zinc-blende MgO, (1 1 0) surface plane, 9.6 Å film / DFT (LDA) / ionization energy: 5.85 eV; vs expt.: MgO (Fm-3m): ionisation energy = 9.1 eV (UPS)
tetragonal SnSe<sub>2</sub> [I-42d, no. 122], (1 1 0) surface plane, 17.8 Å film / PW91 / ionization energy: 6.16 eV
BP, (110) film, about 10 Å thick, with N for the outermost P / DFT-PBEsol / ionization energy: 4.91 eV
trigonal ordered CdSe<sub>0.5</sub>Te<sub>0.5</sub> [P3m1, no. 156], (11-20) surface plane, 9.1 Å film / DFT-PBE / ionization energy: 5.59 eV
monoclinic HfSSe [C2/m, no. 12], isolated sheet, 3 layers / HSE06@PBE / ionization energy: 6.14 eV
orthorhombic AsN [Cmc2<sub>1</sub>, no. 36], isolated sheet, 3 layers / DFT (LDA) / ionization energy: 4.99 eV
trigonal In<sub>2</sub>AlSb<sub>3</sub> [P3m1, no. 156], (11-20) surface plane, 6.8 Å film / DFT-PBEsol / ionization energy: 4.74 eV
trigonal ordered Cd<sub>0.5</sub>Zn<sub>0.5</sub>S [P3m1, no. 156], (11-20) surface plane, 4.0 Å film / AM05 / ionization energy: 6.31 eV